- La3YO6 (space group Ia-3), V_{La} migration, ion charge: 3, path: the easiest: r2SCAN on a learned potential's paths migration barrier via the ion's own sites only 1.93 eV